crystal, symmetry, method, result
NaW2O2Br6, Imm2, r2SCAN+U+rVV10, field gradient Vzz (Na) -0.08 ×10²¹ V/m²; field gradient's asymmetry (Na) 0.87; quadrupole coupling size (Na) 0.213 MHz; highest NQR line (Na) 0.119 MHz
LaY3B24, Cmmm, r2SCAN, field gradient Vzz (La) 0.28 ×10²¹ V/m²; field gradient's asymmetry (La) 0.30; quadrupole coupling size (La) 1.40 MHz; highest NQR line (La) 0.297 MHz
SrCuAlSi2, I-4m2, r2SCAN, field gradient Vzz (Sr) 1.79 ×10²¹ V/m²; field gradient's asymmetry (Sr) 0.00; quadrupole coupling size (Sr) 13.2 MHz; highest NQR line (Sr) 2.20 MHz; field gradient Vzz (Cu) -1.89 ×10²¹ V/m²; field gradient's asymmetry (Cu) 0.00
Na2GaAlO4, I-4, r2SCAN, field gradient Vzz (Ga) 2.16 ×10²¹ V/m²; field gradient's asymmetry (Ga) 0.00; quadrupole coupling size (Ga) 8.94 MHz; highest NQR line (Ga) 4.47 MHz; field gradient Vzz (Al) 0.84 ×10²¹ V/m²; field gradient's asymmetry (Al) 0.00
Ta6VOs, I4/mmm, r2SCAN, field gradient Vzz (V) -2.17 ×10²¹ V/m²; field gradient's asymmetry (V) 0.00; quadrupole coupling size (V) 2.72 MHz; highest NQR line (V) 0.584 MHz
Y6InSe3S2, C2/m, r2SCAN, field gradient Vzz (In) 13.0 ×10²¹ V/m²; field gradient's asymmetry (In) 0.12; quadrupole coupling size (In) 243 MHz; highest NQR line (In) 40.4 MHz; field gradient Vzz (S) 0.76 ×10²¹ V/m²; field gradient's asymmetry (S) 0.95
Y2MgIr4Sn3, P-4m2, r2SCAN, field gradient Vzz (Y) 3.86 ×10²¹ V/m²; field gradient's asymmetry (Y) 0.04; field gradient Vzz (Mg) -0.61 ×10²¹ V/m²; field gradient's asymmetry (Mg) 0.00; quadrupole coupling size (Mg) 2.93 MHz; highest NQR line (Mg) 0.878 MHz
CaYRh4, F-43m, r2SCAN, field gradient Vzz (Ca) 0.00 ×10²¹ V/m²; field gradient Vzz (Y) 0.00 ×10²¹ V/m²; field gradient Vzz (Rh) -3.24 ×10²¹ V/m²; field gradient's asymmetry (Rh) 0.00
CsNaTiF6, Pbcm, r2SCAN, field gradient Vzz (Cs) 2.24 ×10²¹ V/m²; field gradient's asymmetry (Cs) 0.74; quadrupole coupling size (Cs) 0.186 MHz; highest NQR line (Cs) 0.037 MHz; field gradient Vzz (Na) -0.198 ×10²¹ V/m²; field gradient's asymmetry (Na) 0.39
Fe2MnAl, Immm, r2SCAN, field gradient Vzz (Fe) -3.18 ×10²¹ V/m²; field gradient's asymmetry (Fe) 0.70; field gradient Vzz (Mn) -2.62 ×10²¹ V/m²; field gradient's asymmetry (Mn) 0.92; quadrupole coupling size (Mn) 20.9 MHz; highest NQR line (Mn) 5.60 MHz
Au3TaTe4, P-43m, r2SCAN+rVV10, field gradient Vzz (Ta) 0.00 ×10²¹ V/m²; field gradient Vzz (Te) -15.9 ×10²¹ V/m²; field gradient's asymmetry (Te) 0.00
Y3Mg3Ir2Pt, P-62m, r2SCAN, field gradient Vzz (Y) 3.35 ×10²¹ V/m²; field gradient's asymmetry (Y) 0.58; field gradient Vzz (Mg) -0.75 ×10²¹ V/m²; field gradient's asymmetry (Mg) 0.29; quadrupole coupling size (Mg) 3.59 MHz; highest NQR line (Mg) 1.06 MHz
CaAg2Sn2, I4/mmm, r2SCAN, field gradient Vzz (Ca) 0.87 ×10²¹ V/m²; field gradient's asymmetry (Ca) 0.00; quadrupole coupling size (Ca) 0.858 MHz; highest NQR line (Ca) 0.184 MHz; field gradient Vzz (Ag) -1.15 ×10²¹ V/m²; field gradient's asymmetry (Ag) 0.00
AgBiTe2, R-3m, r2SCAN+rVV10, field gradient Vzz (Ag) 0.64 ×10²¹ V/m²; field gradient's asymmetry (Ag) 0.00; field gradient Vzz (Bi) 0.15 ×10²¹ V/m²; field gradient's asymmetry (Bi) 0.00; quadrupole coupling size (Bi) 1.54 MHz; highest NQR line (Bi) 0.256 MHz
MnInMoF6, P-31c, r2SCAN+U, field gradient Vzz (Mn) 2.44 ×10²¹ V/m²; field gradient's asymmetry (Mn) 0.00; quadrupole coupling size (Mn) 19.4 MHz; highest NQR line (Mn) 5.83 MHz; field gradient Vzz (In) -1.79 ×10²¹ V/m²; field gradient's asymmetry (In) 0.00
HfZr2Ni2, P4/mbm, r2SCAN, field gradient Vzz (Hf) 13.5 ×10²¹ V/m²; field gradient's asymmetry (Hf) 0.00; quadrupole coupling size (Hf) 1098 MHz; highest NQR line (Hf) 235 MHz; field gradient Vzz (Zr) 2.98 ×10²¹ V/m²; field gradient's asymmetry (Zr) 0.43
C14H13BrN2PdS, P-1, r2SCAN+rVV10, field gradient Vzz (S) -21.2 ×10²¹ V/m²; field gradient's asymmetry (S) 0.69; quadrupole coupling size (S) 35.6 MHz; highest NQR line (S) 19.2 MHz; field gradient Vzz (Br) 31.5 ×10²¹ V/m²; field gradient's asymmetry (Br) 0.35
Cu2MnO4, Fdd2, r2SCAN+U, field gradient Vzz (Mn) 8.35 ×10²¹ V/m²; field gradient's asymmetry (Mn) 0.02; quadrupole coupling size (Mn) 66.7 MHz; highest NQR line (Mn) 20.0 MHz
Sc6GeTe2Se3, C2/m, r2SCAN, field gradient Vzz (Ge) -1.28 ×10²¹ V/m²; field gradient's asymmetry (Ge) 0.08; quadrupole coupling size (Ge) 6.09 MHz; highest NQR line (Ge) 1.01 MHz; field gradient Vzz (Te) 0.73 ×10²¹ V/m²; field gradient's asymmetry (Te) 0.55
GdNiGe2, Cmcm, r2SCAN, field gradient Vzz (Gd) 5.17 ×10²¹ V/m²; field gradient's asymmetry (Gd) 0.43; quadrupole coupling size (Gd) 159 MHz; highest NQR line (Gd) 81.7 MHz; field gradient Vzz (Ni) -1.08 ×10²¹ V/m²; field gradient's asymmetry (Ni) 0.48
ZrRhAu, I4mm, r2SCAN, field gradient Vzz (Zr) 1.98 ×10²¹ V/m²; field gradient's asymmetry (Zr) 0.00; quadrupole coupling size (Zr) 8.43 MHz; highest NQR line (Zr) 2.53 MHz; field gradient Vzz (Rh) -14.5 ×10²¹ V/m²; field gradient's asymmetry (Rh) 0.00
Ca2MnZrO6, P2_1/c, r2SCAN+U, field gradient Vzz (Ca) -2.19 ×10²¹ V/m²; field gradient's asymmetry (Ca) 0.26; quadrupole coupling size (Ca) 2.16 MHz; highest NQR line (Ca) 0.460 MHz; field gradient Vzz (Mn) 0.31 ×10²¹ V/m²; field gradient's asymmetry (Mn) 0.96
Gd6WO12, R-3, r2SCAN, field gradient Vzz (Gd) -25.4 ×10²¹ V/m²; field gradient's asymmetry (Gd) 0.40; quadrupole coupling size (Gd) 781 MHz; highest NQR line (Gd) 401 MHz; field gradient Vzz (W) 15.8 ×10²¹ V/m²; field gradient's asymmetry (W) 0.00
Mn2GeTe2F2, P-4m2, r2SCAN, field gradient Vzz (Mn) 1.39 ×10²¹ V/m²; field gradient's asymmetry (Mn) 0.22; quadrupole coupling size (Mn) 11.1 MHz; highest NQR line (Mn) 3.30 MHz; field gradient Vzz (Ge) -2.23 ×10²¹ V/m²; field gradient's asymmetry (Ge) 0.01
Zr6In5Al, Immm, r2SCAN, field gradient Vzz (Al) -3.03 ×10²¹ V/m²; field gradient's asymmetry (Al) 0.11; quadrupole coupling size (Al) 10.7 MHz; highest NQR line (Al) 3.21 MHz
Ba3Ce2ThBi6, C2/m, r2SCAN+rVV10, field gradient Vzz (Th) 3.70 ×10²¹ V/m²; field gradient's asymmetry (Th) 0.01; quadrupole coupling size (Th) 278 MHz; highest NQR line (Th) 83.4 MHz
Rb2NiBr2Cl4, I4/mmm, r2SCAN+U+rVV10, field gradient Vzz (Rb) 0.46 ×10²¹ V/m²; field gradient's asymmetry (Rb) 0.00; quadrupole coupling size (Rb) 1.49 MHz; highest NQR line (Rb) 0.746 MHz; field gradient Vzz (Ni) -1.22 ×10²¹ V/m²; field gradient's asymmetry (Ni) 0.00
Rb2Ag2ThTe4, C2/m, r2SCAN+rVV10, field gradient Vzz (Rb) -1.28 ×10²¹ V/m²; field gradient's asymmetry (Rb) 0.11; quadrupole coupling size (Rb) 4.12 MHz; highest NQR line (Rb) 2.06 MHz; field gradient Vzz (Ag) 1.68 ×10²¹ V/m²; field gradient's asymmetry (Ag) 0.62
BaHf2CuP4, Cmcm, r2SCAN, field gradient Vzz (Ba) -3.80 ×10²¹ V/m²; field gradient's asymmetry (Ba) 0.48; quadrupole coupling size (Ba) 21.7 MHz; highest NQR line (Ba) 11.2 MHz; field gradient Vzz (Hf) 2.35 ×10²¹ V/m²; field gradient's asymmetry (Hf) 0.39
C17H14CuN3S, P-1, r2SCAN+rVV10, field gradient Vzz (Cu) -5.88 ×10²¹ V/m²; field gradient's asymmetry (Cu) 0.33; quadrupole coupling size (Cu) 31.3 MHz; highest NQR line (Cu) 15.9 MHz; field gradient Vzz (S) 21.2 ×10²¹ V/m²; field gradient's asymmetry (S) 0.12
PdPtZn, Cmcm, r2SCAN, field gradient Vzz (Pd) 2.05 ×10²¹ V/m²; field gradient's asymmetry (Pd) 0.17; quadrupole coupling size (Pd) 32.6 MHz; highest NQR line (Pd) 9.74 MHz; field gradient Vzz (Zn) -1.61 ×10²¹ V/m²; field gradient's asymmetry (Zn) 0.01
Ni6GaAs, P4/mmm, r2SCAN, field gradient Vzz (Ga) 0.06 ×10²¹ V/m²; field gradient's asymmetry (Ga) 0.00; quadrupole coupling size (Ga) 0.249 MHz; highest NQR line (Ga) 0.125 MHz; field gradient Vzz (As) -0.97 ×10²¹ V/m²; field gradient's asymmetry (As) 0.00